Mo2NbReS8, two-dimensional (2D) nanosheet; DFT (PBEsol); ΔE_mix vs. isostructural 2D MoReS4 and 2D MoNbS4 -128.4 meV atom⁻¹